Computed values

Task: estimate the r2SCAN result for an O atom (bonded to 1 In and 2 Ga; 2.92 Å from the defect) at an O vacancy holding one H (charge -1; as H on metal; the missing O was bonded to 2 Ga and 1 Zn; nearest metals Ga at 1.4 Å, Ga at 1.4 Å, Zn at 1.9 Å, Ga at 3.8 Å and In at 3.8 Å) in InGaZnO4 in a low-density amorphous state at 5.24 g/cm³ (remark: not checked against measurements; a learned potential made the glass; metals trap two of the electrons, and in HSE06 such forms are almost never as stable as charge +1; without the cell's charged background, about 0.2 eV higher per unit of positive charge; with the core hole its sign may differ).
Answer: initial-state oxygen 1s core-electron binding energy minus its mean value in the film without defects 0.22 eV and defect-induced initial-state shift in the O 1s binding energy of the same atom -0.07 eV